Calculated properties

With MACE-MPA-0 (machine-learned potential), we obtain for Ti3Zr4VSi8 in Pm, No. 6 a formation energy from the elements of -0.78 eV atom⁻¹.